Computed values

Compound, Symmetry, Functional, Result, experimental value
NaPaKr2Cl6, "Fm-3m, No. 225", r2SCAN+rVV10, density 3.43 g/cm3; formation energy with respect to competing phases 20 meV atom⁻¹; E_coh per atom 3.34 eV/atom, -
SrCu2Ga2, I4/mmm, r²SCAN, density 6.20 g/cm3; E_coh per atom 3.37 eV/atom; electronic density of states at the Fermi level N(E_F) 0.504 per eV per atom, -
Rb4Nb3SbO12, R-3m, r²SCAN, density 5.91 g/cm3; formation energy with respect to competing phases 56 meV atom⁻¹; E_coh per atom 5.37 eV/atom, -
zinc nitride fluoride (Zn2NF), "Pna2_1, No. 33", r2SCAN+rVV10, density 5.21 g/cm3; formation energy with respect to competing phases 14 meV atom⁻¹; E_coh per atom 3.27 eV/atom, -
Cs2Ga2I3Br3, "R3m, No. 160", r2SCAN+rVV10, density 4.00 g/cm3; formation energy with respect to competing phases 22 meV atom⁻¹; E_coh per atom 2.88 eV/atom, -
K3Sc2V3O12, "C2/c, No. 15", r²SCAN, density 3.19 g/cm3; formation energy with respect to competing phases -1 meV atom⁻¹; E_coh per atom 5.81 eV/atom, -
CaPa2N4, "Fd-3m, No. 227", r²SCAN, density 7.55 g/cm3; formation energy with respect to competing phases 55 meV atom⁻¹; E_coh per atom 6.62 eV/atom, -
Ta4SiP, "P4/mcc, No. 124", PBEsol, density 13.97 g/cm3; electronic density of states at the Fermi level N(E_F) 0.67 per eV per atom, -
Bi2HgTe3, "P-3m1, No. 164", r²SCAN, density 7.70 g/cm3; formation energy with respect to competing phases 31 meV atom⁻¹; E_coh per atom 2.17 eV/atom, -
ScRu3Si2, P6/mmm, r²SCAN, density 7.27 g/cm3; formation energy with respect to competing phases 212 meV atom⁻¹; E_coh per atom 5.95 eV/atom; electronic density of states at the Fermi level N(E_F) 0.63 per eV per atom, -
AgSb2Se3Cl, P21/m, r2SCAN+rVV10, density 6.00 g/cm3; formation energy with respect to competing phases 0 meV atom⁻¹; E_coh per atom 3.01 eV/atom, -
niobium dioxide (NbO2), "P6_3/mmc, No. 194", r²SCAN, density 5.44 g/cm3; formation energy with respect to competing phases 360 meV atom⁻¹; E_coh per atom 6.47 eV/atom; electronic density of states at the Fermi level N(E_F) 0.45 per eV per atom, "NbO2 (I41/a): density = 5.9 g/cm³ (single crystal, 293 K); NbO2 (tetragonal, I41/a): cohesive energy = 6.9272 eV per atom (0 K)"
Na5CuO2Te, "P4/mmm, No. 123", PBEsol, density 3.06 g/cm3, -
LaZn3P3, "P6_3/mmc, No. 194", r2SCAN+rVV10, density 5.02 g/cm3; formation energy with respect to competing phases 14 meV atom⁻¹; E_coh per atom 3.59 eV/atom, -
half-Heusler LiAuSb, -, PBEsol, density 8.69 g/cm3; electronic density of states at the Fermi level N(E_F) 0.38 per eV per atom, -
CsRbCoH5, P21/m, PBEsol, density 3.51 g/cm3, -
AcGeSb, Cmcm, r2SCAN+rVV10, density 7.95 g/cm3; formation energy with respect to competing phases 105 meV atom⁻¹; E_coh per atom 4.46 eV/atom; electronic density of states at the Fermi level N(E_F) 0.27 per eV per atom, -
barium carbonate (BaCO3), "Pmmn, No. 59", r²SCAN, density 4.93 g/cm3; formation energy with respect to competing phases 47 meV atom⁻¹; E_coh per atom 6.04 eV/atom, "BaCO3 (witherite, Pnma): density = 4.28 g/cm³ (approximate)"
Bi2Pd2Te5, "P-3m1, No. 164", r²SCAN, density 8.56 g/cm3; formation energy with respect to competing phases 119 meV atom⁻¹; E_coh per atom 2.88 eV/atom; electronic density of states at the Fermi level N(E_F) 0.49 per eV per atom, -
VWP2, "Imm2, No. 44", PBEsol, density 9.08 g/cm3; electronic density of states at the Fermi level N(E_F) 0.50 per eV per atom, -
TiTaC, "Cmmm, No. 65", PBE, density 9.78 g/cm3; formation energy with respect to competing phases 31 meV atom⁻¹; E_coh per atom 7.70 eV/atom; electronic density of states at the Fermi level N(E_F) 0.42 per eV per atom, -
sodium tetrachlorogallate (NaGaCl4), "I-4, No. 82", r2SCAN+rVV10, density 2.33 g/cm3; formation energy with respect to competing phases 40 meV atom⁻¹; E_coh per atom 3.22 eV/atom, -
potassium bismuth sulfide (KBiS2), "P6_3/mmc, No. 194", r2SCAN+rVV10, density 4.82 g/cm3; E_coh per atom 3.35 eV/atom, -
BiSbS3, P21/m, r²SCAN, density 5.43 g/cm3; formation energy with respect to competing phases 19 meV atom⁻¹; E_coh per atom 3.08 eV/atom, -